r2SCAN+rVV10 run on TiNi4Au (F-43m), at 10 GPa finished: optical reflectivity at a wavelength of 589 nm = 62.15 %, n(589 nm) = 2.784, k (589 nm) = 3.886, n(193 nm) = 1.165, k (193 nm) = 1.763
PBEsol run on manganese niobate (P4_2/mnm) (remark: doubtful) finished: hole conductivity effective mass (directional harmonic mean) = 1.075 mₑ